Q: What does r²SCAN give for In3GaS4 (space group Pm)?
A: The change of the mean refractive index with pressure is 101.76 10⁻³ per GPa, the largest stress-optic coefficient is 44.1 per TPa, the largest acousto-optic figure of merit for longitudinal sound is 427.59 10⁻¹⁵ s³/kg and the largest Brillouin figure n⁷p²/ρv is 5211.2 10⁻⁹ m² s/kg.

Task: estimate the r²SCAN result for Si3As4O12 (space group P1).
Answer: change of the mean refractive index with pressure 26.60 10⁻³ per GPa, largest stress-optic coefficient 15.37 per TPa, largest acousto-optic figure of merit for longitudinal sound 30.22 10⁻¹⁵ s³/kg and largest Brillouin figure n⁷p²/ρv 368.3 10⁻⁹ m² s/kg

Q: What does r2SCAN+rVV10 give for Bi4TaO4(AsO4)3 (space group P-4)?
A: The change of the mean refractive index with pressure is -0.56 10⁻³ per GPa, the largest acousto-optic figure of merit for longitudinal sound is 1.21 10⁻¹⁵ s³/kg and the largest Brillouin figure n⁷p²/ρv is 18.6 10⁻⁹ m² s/kg.

Q: What does r²SCAN give for Cu2ZnGaAlSe5 (space group P1)?
A: The change of the mean refractive index with pressure is -10.84 10⁻³ per GPa, the largest stress-optic coefficient is 30.59 per TPa, the largest acousto-optic figure of merit for longitudinal sound is 27.70 10⁻¹⁵ s³/kg and the largest Brillouin figure n⁷p²/ρv is 93.9 10⁻⁹ m² s/kg.

Q: What does r²SCAN give for Cs4SeCl2 (space group Cmmm)?
A: The change of the mean refractive index with pressure is 114.47 10⁻³ per GPa, the largest stress-optic coefficient is 41.98 per TPa, the largest acousto-optic figure of merit for longitudinal sound is 193.10 10⁻¹⁵ s³/kg and the largest Brillouin figure n⁷p²/ρv is 838.6 10⁻⁹ m² s/kg.

Task: estimate the r²SCAN result for CdSn2TeO8 (space group C2/c).
Answer: change of the mean refractive index with pressure -5.16 10⁻³ per GPa, largest stress-optic coefficient 5.62 per TPa, largest acousto-optic figure of merit for longitudinal sound 3.47 10⁻¹⁵ s³/kg and largest Brillouin figure n⁷p²/ρv 167.7 10⁻⁹ m² s/kg

Task: estimate the r2SCAN+rVV10 result for Zn(IO3)2 (zinc iodate) (space group P2_1).
Answer: change of the mean refractive index with pressure 36.93 10⁻³ per GPa, largest stress-optic coefficient 34.61 per TPa, largest acousto-optic figure of merit for longitudinal sound 87.20 10⁻¹⁵ s³/kg and largest Brillouin figure n⁷p²/ρv 1117.7 10⁻⁹ m² s/kg

Task: estimate the r2SCAN+rVV10 result for TlNbO3 (thallium niobate) (space group P4mm).
Answer: change of the mean refractive index with pressure 101.78 10⁻³ per GPa, largest stress-optic coefficient 87.98 per TPa, largest acousto-optic figure of merit for longitudinal sound 122.40 10⁻¹⁵ s³/kg and largest Brillouin figure n⁷p²/ρv 1049 10⁻⁹ m² s/kg

Task: estimate the r2SCAN+rVV10 result for In2SeS (space group P2_12_12_1).
Answer: change of the mean refractive index with pressure 194.67 10⁻³ per GPa, largest stress-optic coefficient 138.4 per TPa, largest acousto-optic figure of merit for longitudinal sound 1191.9 10⁻¹⁵ s³/kg and largest Brillouin figure n⁷p²/ρv 7582.9 10⁻⁹ m² s/kg

Q: What does r²SCAN give for Zr2TiO6 (space group P21/c)?
A: The change of the mean refractive index with pressure is 2.15 10⁻³ per GPa, the largest stress-optic coefficient is 9.37 per TPa, the largest acousto-optic figure of merit for longitudinal sound is 2.43 10⁻¹⁵ s³/kg and the largest Brillouin figure n⁷p²/ρv is 272.5 10⁻⁹ m² s/kg.

Task: estimate the r2SCAN+rVV10 result for Cs3RbTe3S3 (space group P1).
Answer: change of the mean refractive index with pressure 119.13 10⁻³ per GPa, largest stress-optic coefficient 154.06 per TPa, largest acousto-optic figure of merit for longitudinal sound 1182.16 10⁻¹⁵ s³/kg and largest Brillouin figure n⁷p²/ρv 8403 10⁻⁹ m² s/kg

Q: What does r²SCAN give for Ba(IO3)2 (space group Pa-3)?
A: The change of the mean refractive index with pressure is 112.55 10⁻³ per GPa, the largest stress-optic coefficient is 80.53 per TPa, the largest acousto-optic figure of merit for longitudinal sound is 267.41 10⁻¹⁵ s³/kg and the largest Brillouin figure n⁷p²/ρv is 918.8 10⁻⁹ m² s/kg.

Task: estimate the r2SCAN+rVV10 result for KTmSe2 (space group R-3m).
Answer: change of the mean refractive index with pressure 13.65 10⁻³ per GPa, largest stress-optic coefficient 8.83 per TPa, largest acousto-optic figure of merit for longitudinal sound 8.13 10⁻¹⁵ s³/kg and largest Brillouin figure n⁷p²/ρv 252 10⁻⁹ m² s/kg

Task: estimate the r2SCAN+rVV10 result for Rb4Te3S3 (space group P1).
Answer: change of the mean refractive index with pressure 114.44 10⁻³ per GPa, largest stress-optic coefficient 120.5 per TPa, largest acousto-optic figure of merit for longitudinal sound 903.42 10⁻¹⁵ s³/kg and largest Brillouin figure n⁷p²/ρv 10064.9 10⁻⁹ m² s/kg

Q: What does r2SCAN+D4 give for tetragonal scheelite BVO?
A: The change of the mean refractive index with pressure is 6.13 10⁻³ per GPa, the largest stress-optic coefficient is 23.2 per TPa, the largest acousto-optic figure of merit for longitudinal sound is 7.74 10⁻¹⁵ s³/kg and the largest Brillouin figure n⁷p²/ρv is 546.4 10⁻⁹ m² s/kg.